[isotropic Eliashberg theory in PBEsol] Ti2CN [I41/amd]: superconducting temperature by isotropic Eliashberg theory = 0.7 K
[isotropic Eliashberg theory in PBEsol] Al1 P2 [Pa3̄]: superconducting temperature by isotropic Eliashberg theory = 2.7 K
[isotropic Eliashberg theory in PBEsol] N4 Ti1 Zr3 [R3̄m]: superconducting temperature by isotropic Eliashberg theory = 8.9 K
[isotropic Eliashberg theory in PBEsol] Be3 Mg3 Pt2 [R3̄m]: superconducting temperature by isotropic Eliashberg theory = 4.8 K
[isotropic Eliashberg theory in PBEsol] Po1 Th1 [Pm3̄m]: superconducting temperature by isotropic Eliashberg theory = 0.0 K
[isotropic Eliashberg theory in PBEsol] Sc1 Si2 Zr1 [Amm2]: superconducting temperature by isotropic Eliashberg theory = 0.0 K
[isotropic Eliashberg theory in PBEsol] Pd5 Th1 [Cmmm]: superconducting temperature by isotropic Eliashberg theory = 0.0 K
[isotropic Eliashberg theory in r2SCAN] Ba2PtH6 [Fm-3m]: superconducting temperature by isotropic Eliashberg theory = 0.2 K
[isotropic Eliashberg theory in PBEsol] Au1 Be2 Cu1 [Fm3̄m]: superconducting temperature by isotropic Eliashberg theory = 0.9 K
[isotropic Eliashberg theory in PBEsol] ThSi2-type yttrium disilicide [I4₁/amd]: superconducting temperature by isotropic Eliashberg theory = 4.8 K
[isotropic Eliashberg theory in PBEsol] SrAu2Si2 [P4/nmm]: superconducting temperature by isotropic Eliashberg theory = 0.8 K
[isotropic Eliashberg theory in PBEsol] La3 O1 Tl1 [Pm3̄m]: superconducting temperature by isotropic Eliashberg theory = 0.0 K
[isotropic Eliashberg theory in PBEsol] Ba2PdHg [Fm-3m]: superconducting temperature by isotropic Eliashberg theory = 1.3 K
[isotropic Eliashberg theory in PBEsol] CaNiAsH2 [P-6m2]: superconducting temperature by isotropic Eliashberg theory = 0.2 K
[isotropic Eliashberg theory in r2SCAN] B6 Mo2 Sc1 [R3̄m]: superconducting temperature by isotropic Eliashberg theory = 0.0 K
[isotropic Eliashberg theory in r2SCAN] As2 Ca1 Hf1 Pt2 [P6₃/mmc]: superconducting temperature by isotropic Eliashberg theory = 0.7 K
[isotropic Eliashberg theory in PBEsol] H2 Nb1 Rh1 Sc1 [P4/nmm]: superconducting temperature by isotropic Eliashberg theory = 1.9 K
[isotropic Eliashberg theory in PBEsol] Hf1 Si1 Ti1 [I4/mmm]: superconducting temperature by isotropic Eliashberg theory = 1.6 K
[isotropic Eliashberg theory in PBEsol] Sn1 Te1 Ti1 [P4/nmm]: superconducting temperature by isotropic Eliashberg theory = 0.0 K
[isotropic Eliashberg theory in PBEsol] AcReN3 [Pm-3m]: superconducting temperature by isotropic Eliashberg theory = 3.3 K
[isotropic Eliashberg theory in PBEsol] Ca1 La1 Mg2 [Fm3̄m]: superconducting temperature by isotropic Eliashberg theory = 0.3 K
[isotropic Eliashberg theory in PBEsol] Re1 Tc3 [Pm3̄m]: superconducting temperature by isotropic Eliashberg theory = 14.6 K
[isotropic Eliashberg theory in PBEsol] Be1 La2 N2 [I4/mmm]: superconducting temperature by isotropic Eliashberg theory = 11.6 K
[isotropic Eliashberg theory in PBEsol] C4 Hf3 Sc1 [Pm3̄m]: superconducting temperature by isotropic Eliashberg theory = 0.0 K
[isotropic Eliashberg theory in PBEsol] Ge5 Y3 [P6̄2m]: superconducting temperature by isotropic Eliashberg theory = 2.0 K
[isotropic Eliashberg theory in r2SCAN] H2 In1 Ti2 [I4/mmm]: superconducting temperature by isotropic Eliashberg theory = 0.1 K
[isotropic Eliashberg theory in PBEsol] Al1 Zn2 [P6₃/mmc]: superconducting temperature by isotropic Eliashberg theory = 0.3 K
[isotropic Eliashberg theory in PBEsol] As1 Pd1 S1 [Pmn2₁]: superconducting temperature by isotropic Eliashberg theory = 1.8 K
[isotropic Eliashberg theory in PBEsol] Ba2 Ga1 Pt1 [Amm2]: superconducting temperature by isotropic Eliashberg theory = 3.0 K
[isotropic Eliashberg theory in PBEsol] Mo1 Ti1 [Pm3̄m]: superconducting temperature by isotropic Eliashberg theory = 21.1 K; vs measured: Ti0.5Mo0.5 (alloy, β, Im-3m): superconducting temperature 1.8 K (polycrystal, quenched from 1100 °C, magnetic)
[isotropic Eliashberg theory in PBEsol] CaC6 [P6/mmm]: superconducting temperature by isotropic Eliashberg theory = 14.7 K; vs measured: CaC6 (R-3m): superconducting temperature 11.4 K (specific heat)
[isotropic Eliashberg theory in PBEsol] Ga2 La2 Te1 [P6₃/mmc]: superconducting temperature by isotropic Eliashberg theory = 0.0 K